1. oxygen vacancy with 2 incorporated fluorine atoms near the interface of amorphous Al₂O₃ on amorphous InGaZnO₄, 0.6 Å deep in a-Al₂O₃, measured from interface 1: HSE06 (remark: one site in one model; a lower structure may be missing; includes a wider rearrangement of the stack; not checked against measurements) binding energy (positive if bound) relative to 2 free F atoms (Fermi level at the VBM of amorphous InGaZnO4) 3.32 eV, binding energy (positive if bound) relative to 2 free F atoms (Fermi level at mid-gap of amorphous InGaZnO4) 5.94 eV, binding energy (positive if bound) relative to 2 free F atoms (Fermi level at the CBM of amorphous InGaZnO4) 8.57 eV